DFT results

Task: estimate the PBEsol on r2SCAN geometries result for antimony diffusion by exchange with a vacancy in AlRh (#221) (substituting for Al, as a complex with a vacant Al site) (remark: not checked against measurements).
Answer: impurity–vacancy binding energy (positive if attractive) 0.67 eV

Q: What does RPBE on r2SCAN geometries give for beryllium diffusion by exchange with a vacancy in Al₃Ni₂ (#164) (substituting for Ni, as a complex with a vacant Ni site) (remark: not checked against measurements)?
A: The impurity–vacancy binding energy (positive if attractive) is 0.04 eV.

Q: What does DFT (r2SCAN) give for yttrium diffusion by exchange with a vacancy in Pd₂Si (#189) (substituting for Pd, as a complex with a vacant Pd site) (remark: not checked against measurements)?
A: The impurity–vacancy binding energy (positive if attractive) is 0.13 eV.

Task: estimate the PBEsol on r2SCAN geometries result for Be migration by the vacancy mechanism in MoSi2 (I4/mmm) (on Si's site, paired with a vacancy of Si) (remark: not checked against measurements; may not be converged with the cell's size).
Answer: impurity–vacancy binding energy (positive if attractive) -0.46 eV

Task: estimate the optB86b-vdW on r2SCAN geometries result for In migration by the vacancy mechanism in RuTi (Pm-3m) (on Ti's site, paired with a vacancy of Ti) (remark: not checked against measurements).
Answer: impurity–vacancy binding energy (positive if attractive) -0.16 eV

Task: estimate the RPBE on r2SCAN geometries result for Sn migration by the vacancy mechanism in Ti2AlN (P63/mmc) (on Al's site, paired with a vacancy of Al) (remark: not checked against measurements).
Answer: impurity–vacancy binding energy (positive if attractive) 0.26 eV

Task: estimate the DFT (r2SCAN) result for niobium diffusion by exchange with a vacancy in Al₃Ru₂ (#139) (Nb substituting for Ru together with an Ru vacancy as the initial state, whose lowest-energy solute-vacancy complex places Nb on an Al site) (remark: not checked against measurements; the host rearranges differently round the pair and the lone vacancy).
Answer: impurity–vacancy binding energy (positive if attractive) 0.17 eV

Q: What does DFT (r2SCAN) give for magnesium diffusion by exchange with a vacancy in HfC (#225) (substituting for Hf, as a complex with a vacant Hf site) (remark: not checked against measurements)?
A: The impurity–vacancy binding energy (positive if attractive) is 1.59 eV.

Task: estimate the PBEsol on r2SCAN geometries result for tin diffusion by exchange with a vacancy in AlMo₃ (#223) (substituting for Mo, as a complex with a vacant Mo site) (remark: not checked against measurements).
Answer: impurity–vacancy binding energy (positive if attractive) 1.63 eV

Q: What does RPBE on r2SCAN geometries give for Pt migration by the vacancy mechanism in TiSi2 (Cmcm) (on Si's site, paired with a vacancy of Si, axes a < c < b) (remark: not checked against measurements)?
A: The impurity–vacancy binding energy (positive if attractive) is -0.18 eV.

Task: estimate the PBEsol on r2SCAN geometries result for Zn migration by the vacancy mechanism in Ni3Si (Pm-3m) (on Ni's site, paired with a vacancy of Ni) (remark: not checked against measurements).
Answer: impurity–vacancy binding energy (positive if attractive) 0.15 eV

Task: estimate the DFT (r2SCAN) result for Bi migration by the vacancy mechanism in Ti2CN (I41/amd) (an ordered alloy, on Ti's site, paired with a vacancy of Ti) (remark: not checked against measurements).
Answer: impurity–vacancy binding energy (positive if attractive) 0.43 eV